Calculated properties

According to r2SCAN meta-GGA, Eu2CoAl4Si2 (I4/mmm) has a ΔEf of -0.53 eV per atom.
According to r²SCAN+rVV10, a (10-2) slab of NbTaS4 (Pm) (remark: may be polar) has a surface formation energy of 0.71 J/m².
According to r²SCAN, harmonic, FeB2 (Pnma) has a min. optical phonon freq. at Γ (DFT-r2SCAN, neg. if imag.) of 247 1/cm, a highest Γ-point phonon frequency without LO-TO splitting (r2SCAN) of 947 1/cm, a lowest r2SCAN vibrational frequency among modes that double the unit cell (negative for an imaginary mode) of 188 1/cm, a phonon ω_min (r2SCAN, negative if imaginary, else 0) of 0 1/cm, a max. phonon freq. (r2SCAN) of 947 1/cm and an average phonon frequency ⟨ω⟩ calculated with r2SCAN of 503 1/cm.
At the r2SCAN meta-GGA level, Cs2CaH4 (I4/mmm) shows a crystallographic density Dx of 3.15 g/cm3, an E_hull (compound itself excluded from the hull) of -5 meV per atom and an atomisation energy per atom of 2.28 eV per atom.
According to r2SCAN meta-GGA, a neutral Vac(Se) center in Bi3AsSe3 (R3m) has a total magnetic moment change ΔM upon vacancy formation of 0.00 Bohr magnetons.
At the r²SCAN+rVV10 level, Sc5W2C7 (Cmmm) shows a rigidity modulus of 112 GPa and a Young's modulus (Y) of 281 GPa.
According to HSE06 hybrid DFT, Al6Mg4O12Se (I-43m) has a theoretical direct band gap of 5.05 eV.
According to r2SCAN meta-GGA, Ca3Pt2Bi3 (Cmcm) has a magnetization M of 0.00 μB/atom.
At the r2SCAN meta-GGA level, Ca2OsSi2 (C2/m) shows a crystallographic density Dx of 5.23 g/cm3, an E_hull (compound itself excluded from the hull) of 31 meV per atom, an atomisation energy per atom of 4.87 eV per atom and a total density of states (TDOS) at EF of 0.47 per eV per atom.
At the r2SCAN meta-GGA level, HfSc2O5 (Cmc21) shows a crystallographic density Dx of 5.41 g/cm3, an E_hull (compound itself excluded from the hull) of 18 meV per atom and an atomisation energy per atom of 7.40 eV per atom.
According to r²SCAN+rVV10, MgCaS2 (R-3m) has a cell volume per atom of 20.0 Å^3/atom.
According to r2SCAN meta-GGA, the (100) surface of Ag4TeO5 (C2/c) has an E_ads(H2O) on a metal or metalloid ion of -0.75 eV, an E_ads(NH3) on a metal or metalloid ion of -0.97 eV and an E_ads(H2O) − E_ads(NH3) on a metal or metalloid ion of 0.22 eV.
At the RPA, on RPBE's structures level, a (10-11) slab of Ir3PrB2 (P6/mmm) shows a RPA adsorption energy of H of -0.79 eV.
At the r2SCAN meta-GGA level, a (010) slab of Cu2GeTeS2 (Imm2) (remark: on (010), next to Ge and S) shows a r²SCAN barrier height ΔE‡ for dissociating adsorbed H2 of 2.17 eV, a dissociative adsorption barrier of gas-phase H2 (r2SCAN) of 2.081 eV and a transition-state energy ETS for dissociative adsorption of H2 (r²SCAN) of 2.08 eV.
At the r2SCAN meta-GGA level, Au3Nb2 (I4/mmm) shows a ΔEf of -0.06 eV per atom.
According to r2SCAN meta-GGA, a (101) slab of GaMgAgSe3 (P21) has an ionization potential of 5.77 eV.
At the r2SCAN meta-GGA level, Ca4NiO6 (R-3c) shows a ΔEf of -2.64 eV per atom.
At the r2SCAN meta-GGA level, Nb4Ca4O11N (Pm) (without spin polarization) shows a crystallographic density Dx of 4.90 g/cm3, an atomisation energy per atom of 6.45 eV per atom and a total density of states (TDOS) at EF of 0.292 per eV per atom.
At the r2SCAN meta-GGA level, Cu4Au5 (I4/mmm) shows a ΔEf of -0.03 eV per atom.
According to QSGW with the vertex, SnBeAg2Te4 (I-42m) has an Eg (QSGW with vertex corrections) of 0.51 eV and a vertex-corrected QSGW direct band gap of 0.51 eV.
At the HSE06 hybrid DFT level, MgLu2Se4 (Fd-3m) shows a theoretical electronic band gap of 2.29 eV.
At the r²SCAN+rVV10 level, Tm2TeS2 (Immm) shows a cell volume per atom of 28.3 Å^3/atom.
According to r²SCAN+rVV10, Al7Pt4La3 (C2/m) has a ΔEf of -0.99 eV per atom.
At the r²SCAN+rVV10 level, Y2C2Te (C2/c) shows a rigidity modulus of 40 GPa and a Young's modulus (Y) of 103 GPa.